DFT results

* CsK3Au2Sb2 (space group Pm): DFT-PBEsol (remark: doubtful) average high-frequency dielectric constant 7.862, long-wavelength index of refraction (isotropic average) 2.804
* CuBa$_4$LiC$_2$O$_{10}$ (space group I$\bar{4}$2m, No. 121): r2SCAN+D3(BJ) average high-frequency dielectric constant 3.652, long-wavelength index of refraction (isotropic average) 1.911